Calculated properties

r²SCAN+rVV10 run on Sr2Pt4SnBi3 in P-4m2 finished: E_f = -0.64 eV/atom
r²SCAN run on monoclinic La4Pd2N in C2/m finished: C11 = 84.0 GPa, C12 = 47.8 GPa, C13 = 46.8 GPa, C22 = 87.6 GPa, C23 = 49.1 GPa, C33 = 107 GPa
r²SCAN run on monoclinic Sc2MgAg6 in C2/m finished: electronic DOS at the Fermi energy = 0.49 per eV per atom
r²SCAN+rVV10 run on C17H14ClN3O4 in C2/c finished: volume per atom = 9.6 Å^3/atom
r²SCAN run on trigonal ScMgCu2Ga2 in P-3m1 finished: volume per atom = 16.0 Å^3/atom
r²SCAN run on hexagonal GeNb3S6 in P6_3/mcm finished: Fermi-level DOS projected onto Ge 4s orbitals (per eV per Ge atom) = 0.016, Fermi-level DOS projected onto Ge 4p orbitals (per eV per Ge atom) = 0.075, Fermi-level DOS projected onto Nb 4d orbitals (per eV per Nb atom) = 0.74, Fermi-level DOS projected onto S 3p orbitals (per eV per S atom) = 0.079
HSE06 run on monoclinic C18H17N3O in P2_1 finished: theoretical smallest valence-to-conduction band separation at the same k-point = 3.73 eV, theoretical E_gap with SO coupling = 3.71 eV
r²SCAN run on cubic Zr6Au16Al7 in Fm-3m finished: DOS at E_F with SOC = 0.28 per eV per atom
r²SCAN+rVV10 run on trigonal In2HfF6 in P-3m1 finished: 5s orbital population per In atom (occupied states) = 1.5, occupied In 5s band center relative to the valence band maximum = -3.30 eV, 5p orbital population per In atom (occupied states) = 0.8, occupied In 5p band center relative to the valence band maximum = -4.18 eV, 5d orbital population per Hf atom (occupied states) = 1.4, occupied Hf 5d band center relative to the valence band maximum = -7.10 eV
r²SCAN run on tetragonal La2Ni4SbAs3 in P-4m2 finished: volume-normalised absorption cross-section of a small spherical particle in water over 400–700 nm = 17 μm²/μm³, volume-normalised absorption cross-section of a small spherical particle in water over 700–1350 nm = 7.7 μm²/μm³
r²SCAN run on tetragonal Y2TaRu5Si2 in P4/mbm finished: mean ε2 over 800–2500 nm (interband only, no Drude term) = 18
r²SCAN run on Sc4Nb2Ga3C3 in C2/c finished: volume per atom = 16.0 Å^3/atom
r²SCAN run on monoclinic BiTa3O9 in P2_1/m finished: bulk modulus divided by modulus of rigidity = 1.45, longitudinal sound velocity = 5.10 km/s, S-wave velocity V_S = 3.06 km/s, mean acoustic wave velocity = 3.38 km/s, Debye temperature (Θ_D) = 429 K, minimum phonon thermal conductivity = 1.1 W/mK
r²SCAN run on La2IrGa3 in Fmmm finished: volume per atom = 23.3 Å^3/atom
r²SCAN run on cubic TiMnNiAl in F-43m finished: E_f = -0.39 eV/atom
r²SCAN run on monoclinic Nb4Mn2In5 in P2/m finished: V_zz(Mn) = -3.88 ×10²¹ V/m², EFG asymmetry parameter η at the Mn site = 0.56, absolute value of eQV_zz/h at the manganese nucleus = 31.0 MHz, highest Mn NQR frequency = 8.82 MHz